First-principles data

We ran rev-vdW-DF2 on the band of the Si-O stretch of OH bonded to Si (3 modes per cell) at the reacting site before the step O-H* + SiMe3(NMe2) → O-SiMe3* + HNMe2 on α-quartz SiO2(0001) surface with 9.7 geminal silanols/nm² (A_cell = 1.4 nm²) (remark: such values missed their lab check in r2SCAN+rVV10; less sure, as it couples to atoms that were held) and found that its intensity-weighted average harmonic wavenumber is 896 cm⁻¹.